LAK on r²SCAN geometries run on amorphous In-Ga mixed oxide with a molar In-to-Ga ratio of 1:5, Ga atom (bonded to 4 O; 3.21 Å from the defect) at interstitial H (charge -1; as H on metal; nearest metals Ga at 1.6 Å, Ga at 1.7 Å, Ga at 2.7 Å, Ga at 3.1 Å and Ga at 3.1 Å) (remark: such values missed their lab check; a learned potential made the glass; usually not the lowest form at this charge) finished: ⁷¹Ga QCC (C_Q) = 13.8 MHz
HSE06 run on N on O's site near the interface of SiO2 on the polar faces of GaN, 1.2 Å into the amorphous SiO2 from interface 2, the N face, (000-1), of GaN against SiO2, at a site bonded to 2 Si, Fermi level at the VBM of GaN, against N2 molecules and O2 molecules (remark: one site in one model; not checked against measurements) finished: E_f (q = 0) = 4.19 eV, E_f (q = -1) = 5.90 eV
r2SCAN run on Mo at the Σ3 (112)[1-10] symmetric tilt grain boundary in fcc Cu, substituting for Cu, 1.6 solute atoms per nm² finished: smallest distance between an molybdenum atom and any copper atom = 2.56 angstrom, Q_Bader of solute Mo = 0.58 e, grain boundary expansion relative to the clean boundary, measured along the boundary normal = 0.04 angstrom
HSE06 on r²SCAN geometries run on amorphous In-Zn mixed oxide with a molar In-to-Zn ratio of 2:1, O atom (bonded to 4 In; 3.80 Å from the defect) at interstitial H (charge +1; as a hydroxyl; nearest metals In at 2.6 Å, In at 2.6 Å, In at 2.9 Å, In at 3.4 Å and In at 3.5 Å) (remark: such values missed their lab check; a learned potential made the glass) finished: oxygen-17 quadrupolar coupling C_Q = -0.52 MHz